Computed values

LC-ωPBE-D3(BJ)/SMD//B3LYP-D4 run on the aqueous cleavage of the Ga-As bond of GaCl2(H2O)-AsH2 (a cluster model of GaAs) by HF, 3 further explicit waters, etchant at 1 mol/L, a path on which the metal first binds the new group (remark: this method missed its lab check; includes the metal's uptake of water; the metal may hold too few waters) finished: Gibbs energy of the reactant complex relative to the separated reactants (25 °C) = 2.6 kJ/mol, Gibbs energy of the first transition state relative to the separated reactants (Ga-F forms and H transfer, 25 °C) = 28.5 kJ/mol, Gibbs energy of the first intermediate relative to the separated reactants (with the bond whole and a new group other than water on the metal, 25 °C) = 2.1 kJ/mol, Gibbs energy of the second transition state relative to the separated reactants (H transfer, 25 °C) = 35.7 kJ/mol, Gibbs energy of the second intermediate relative to the separated reactants (with the bond whole and a new group other than water on the metal, 25 °C) = 1.4 kJ/mol, Gibbs energy of the product complex relative to the separated reactants (25 °C) = -15.4 kJ/mol
ωB97M-V/SMD//B3LYP-D4 run on splitting of the silicon–hydrogen bond of Si(SiH3)(SnH3)(OH)–H (a cluster mimicking SiGeSn) by solvent water, adduct-free direct route in pure H₂O, 3 explicit waters in addition to the reactants (remark: this method missed its lab check) finished: Gibbs energy of the reactant complex relative to the separated reactants (25 °C) = 14.0 kJ/mol, Gibbs energy of the transition state relative to the separated reactants (Si-O forms, Si-H breaks and 3 H transfers, 25 °C) = 113.3 kJ/mol, Gibbs energy of the product complex relative to the separated reactants (25 °C) = -64.3 kJ/mol
r²SCAN-D4/SMD//B3LYP-D4 run on the aqueous cleavage of the Ge-Si bond of GeH(GeH3)2-SiH3 (a cluster model of SiGe) by F⁻, 3 further explicit waters, etchant at 1 mol/L, direct path with no adduct (remark: this method missed its lab check) finished: Gibbs energy of the reactant complex relative to the separated reactants (25 °C) = 31.1 kJ/mol, Gibbs energy of the first intermediate relative to the separated reactants (with the bond broken and a new group on the center, 25 °C) = 170.0 kJ/mol, Gibbs energy of the second intermediate relative to the separated reactants (with the bond broken and a new group on the center, 25 °C) = 172.0 kJ/mol, Gibbs energy of the third transition state relative to the separated reactants (H transfer, 25 °C) = 168.5 kJ/mol, Gibbs energy of the product complex relative to the separated reactants (25 °C) = 68.0 kJ/mol
PBE0-D3(BJ)/SMD//B3LYP-D4 run on the aqueous cleavage of the Ge-N bond of Ge(OH)3-NHGe(OH)3 (a cluster model of the oxidised surface of a nitride of Ge) by HF2⁻, 3 further explicit waters, etchant at 1 mol/L, associative path (remark: this method missed its lab check) finished: Gibbs energy of the reactant complex relative to the separated reactants (25 °C) = 8.7 kJ/mol, Gibbs energy of the first intermediate relative to the separated reactants (adduct, 25 °C) = 3.1 kJ/mol, Gibbs energy of the second transition state relative to the separated reactants (H transfer, 25 °C) = 18.4 kJ/mol, Gibbs energy of the second intermediate relative to the separated reactants (adduct, 25 °C) = -19.3 kJ/mol, Gibbs energy of the third transition state relative to the separated reactants (Ge-N breaks, 25 °C) = 8.2 kJ/mol, Gibbs energy of the product complex relative to the separated reactants (25 °C) = -10.7 kJ/mol